First-principles data

(110) Fe2IrAl3 surface [No. 123], 6.2 Å thick film
functional: mBEEF
remark: doubtful: it includes the strain energy of another functional's geometry
surface energy: 2.11 J/m2

(10-10) ZrRh3Zn2 surface [No. 164], 11.3 Å thick film
functional: r2SCAN
surface energy: 2.15 J/m2

GaAlBAs3 [Cm], (010) surface, 5.6 Å film
functional: r2SCAN
surface energy: 0.84 J/m2

(110) InBN2 surface [No. 122], 4.8 Å thick film
functional: PBEsol
surface energy: 1.27 J/m2